PdSc₂Zr (space group P4/mmm), neutral scandium-site vacancy (V_Sc), 32-atom cell, from the pure elements; vdW-DF3-opt2 (remark: doubtful: it includes the strain energy of another functional's geometry); ΔEf: 2.48 eV
Be2Zn3Se5 (space group R3m), neutral Be-on-Zn antisite (site 2 of 3), 40-atom cell, from the pure elements; r2SCAN+D4; ΔEf: -0.25 eV
Ir₇V (space group Fm3̄m), neutral vanadium on the iridium site (next to 10 Ir and 2 V), 32-atom cell, Ir-rich; OFR2 (remark: doubtful: it includes the strain energy of another functional's geometry); ΔEf: 1.10 eV
Al₆NiRu₃ (space group Amm2), neutral aluminum-site vacancy (V_Al) (site 1 of 6), 30-atom cell, from the pure elements; DFT (PBEsol); ΔEf: 3.47 eV
Ga8As3Sb5 (space group P1), neutral Ga vacancy (site 6 of 8), 32-atom cell, from the pure elements; DFT (PBEsol); ΔEf: 2.24 eV
Ag₆AlCu₅ (space group Amm2), neutral boron interstitial (Bᵢ), 36-atom cell, from the pure elements; BLYP (remark: doubtful: it includes the strain energy of another functional's geometry); ΔEf: 1.83 eV
Al₃AuSr₂Zn₄ (space group P4̄m2), neutral aluminum-site vacancy (V_Al) (4-fold site), 40-atom cell, from the pure elements; SG4; ΔEf: 1.35 eV
TaTi2Si3 (space group P2/m), neutral Ta vacancy, 36-atom cell, from the pure elements; DFT (PBEsol); ΔEf: 1.72 eV
Nb₃Sb (space group Pm3̄n), neutral antimony on the niobium site (Sb_Nb), 32-atom cell, Sb-rich; PET-OMat-S (machine-learned potential); ΔEf: 0.96 eV
N₂OTaY (space group Pmc2₁), neutral nitrogen-site vacancy (V_N) (site 1 of 2), 40-atom cell, from the pure elements; hybrid DFT (HSE06) (remark: doubtful: it includes the strain energy of another functional's geometry); ΔEf: 3.56 eV
Ba₂Cl₂O₂Zn (space group C2/m), neutral barium-site vacancy (V_Ba), 28-atom cell, from the pure elements; DFT (PBEsol); ΔEf: 9.11 eV
CrIr₂Rh (space group I4/mmm), neutral chromium-site vacancy (V_Cr), 32-atom cell, from the pure elements; hybrid DFT (HSE06) (remark: doubtful: it includes the strain energy of another functional's geometry); ΔEf: 2.10 eV
BrCl₅MnRb₂ (space group I4mm), neutral manganese-site vacancy (V_Mn), 36-atom cell, from the pure elements; hybrid DFT (HSE06) (remark: doubtful: it includes the strain energy of another functional's geometry); ΔEf: 5.79 eV
CaYZn₄ (space group Immm), neutral yttrium self-interstitial (Yᵢ), 24-atom cell, from the pure elements; r2SCAN+rVV10+SOC; ΔEf: 2.15 eV
CGe₂Si₃ (space group Cm), neutral silicon-site vacancy (V_Si) (site 1 of 3), 36-atom cell, from the pure elements; PET-OMat-S (machine-learned potential); ΔEf: 3.08 eV
Nb2PtPd9 (space group P4/mmm), neutral Pd vacancy (site 3 of 4), 24-atom cell, from the pure elements; DFT (r2SCAN); ΔEf: 2.03 eV
In6NP5 (space group Pmm2), neutral N interstitial, 24-atom cell, from the pure elements; DFT (PBEsol); ΔEf: 1.70 eV
Al₄Ir₃Ru₃Ti₂ (space group Imm2), neutral ruthenium-site vacancy (V_Ru) (site 2 of 3), 24-atom cell, from the pure elements; SCAN (remark: doubtful: it includes the strain energy of another functional's geometry); ΔEf: 2.51 eV
Au10Zn2Bi (space group P-1), neutral C interstitial, 26-atom cell, from the pure elements; DFT (r2SCAN); ΔEf: 3.37 eV
TaAu5 (space group P4/mmm), neutral Ta vacancy, 24-atom cell, Au-rich; hybrid DFT (HSE06) (remark: doubtful: it includes the strain energy of another functional's geometry); ΔEf: 1.44 eV
AlCTi₂ (space group R3̄m), neutral titanium-site vacancy (V_Ti), 28-atom cell, from the pure elements; r2SCAN+D3(BJ)-ATM; ΔEf: 5.26 eV
C₈NbTa₆W (space group Immm), neutral tantalum-site vacancy (V_Ta) (site 3 of 3), 32-atom cell, from the pure elements; DFT (r2SCAN) (remark: doubtful); ΔEf: 3.73 eV
K2IrF6 (space group P-3m1), neutral F vacancy, 27-atom cell, from the pure elements; r2SCAN+D3(BJ) (remark: doubtful: it includes the strain energy of another functional's geometry); ΔEf: 4.21 eV
Ca₂N₄SnZr (space group P2/m), neutral calcium-site vacancy (V_Ca) (site 1 of 2), 32-atom cell, from the pure elements; DFT (LDA) (remark: doubtful: it includes the strain energy of another functional's geometry); ΔEf: 6.45 eV
Ga₃Nb₂Pt (space group P6₃/mmc), neutral niobium-site vacancy (V_Nb), 36-atom cell, from the pure elements; hybrid DFT (HSE06) (remark: doubtful: it includes the strain energy of another functional's geometry); ΔEf: 3.12 eV
Cs₂H₆Si (space group Fm3̄m), neutral hydrogen self-interstitial (Hᵢ), 36-atom cell, from the pure elements; vdW-DF (remark: doubtful: it includes the strain energy of another functional's geometry); ΔEf: 1.24 eV
MnMoNi₁₄ (space group P4/mmm), neutral manganese on the nickel site (Mn_Ni) (site 2 of 5), 32-atom cell, from the pure elements; DFT (r2SCAN); ΔEf: -0.76 eV
S₆Sc₅Y (space group C2/m), neutral scandium-site vacancy (V_Sc) (site 1 of 3), 36-atom cell, from the pure elements; DFT (PBEsol); ΔEf: 1.35 eV
InN₄ScY₂ (space group C2/m), neutral scandium-site vacancy (V_Sc) (site 1 of 2), 32-atom cell, from the pure elements; MACE-MPA-0+D3(BJ) (machine-learned potential); ΔEf: 7.83 eV
Cu₃Mg₂Ni (space group R3̄m), neutral copper-site vacancy (V_Cu), 24-atom cell, from the pure elements; DFT (PBEsol); ΔEf: 1.33 eV
AsGa₄InSb₄ (space group Cm), neutral arsenic self-interstitial (Asᵢ), 30-atom cell, from the pure elements; DFT (PBEsol); ΔEf: 2.43 eV
CuGe₄Pt₃Y₂ (space group P4̄m2), neutral copper on the yttrium site (Cu_Y), 30-atom cell, from the pure elements; optB88-vdW (remark: doubtful: it includes the strain energy of another functional's geometry); ΔEf: 4.17 eV